Simulation summary

an extra N atom in amorphous Ir45Ta55, mean over cells by r²SCAN on a learned potential's geometries (remark: a learned potential made the glass; too high, as those sites weren't relaxed in DFT) -> median energy of metastable sites above the most stable site 2.77 eV
single Br atom inserted into amorphous TaN, ensemble average over cells by r²SCAN on a learned potential's geometries (remark: a learned potential made the glass; too high, as those sites weren't relaxed in DFT) -> median energy of metastable sites above the most stable site 4.79 eV